Formula	System	Theory	Remark	Result
clean Mo(110)	reaction MoOCl4 → MoOCl3* + Cl* at a full inhibitor layer of (dimethylamino)trimethylsilane (bound by SiMe3(NMe2) → SiC5H14N* + ½ H2; 2.0 per nm²), 1.54 nm² surface unit cell	rev-vdW-DF2//r2SCAN+rVV10	not checked against measurements; the inhibitors move aside, over an unknown barrier	reaction energy from the separated reactants to the adsorbed products -5.39 eV
CCH2CHCH(O)CHC(ads) → CHCH(O)CHC(ads) + CH2C(ads) on Ru(0001)	-	rev-vdW-DF2	not checked against measurements	reaction energy with each species adsorbed separately 0.01 eV
methylated amorphous SiO2 (a model of SiOCH), with 2.8 Si-CH3 and 1.4 OH per nm²	reaction O-H* + Ru(dmbd)(CO)3 → O-Ru(CO)3(dmbd·H)* (Ru(dmbd)(CO)3 = tricarbonyl(2,3-dimethylbutadiene)ruthenium) at a full inhibitor layer of acetic acid (bound by AcOH + OH* → C2H3O2* + H2O; 0.7 per nm²), 1.45 nm² cell	r2SCAN+rVV10	not checked against measurements; one patch of a glass that a learned potential made; the slab may have a lower form	reaction energy from the separated reactants to the adsorbed products 1.46 eV